DFT results

## SrPbTi6O14 in Pm
r²SCAN0 results
remark: doubtful: it includes the strain energy of another functional's geometry
mixing energy relative to PbTi3O7 and SrTi3O7 in the P21/m structure: -0.973 meV atom⁻¹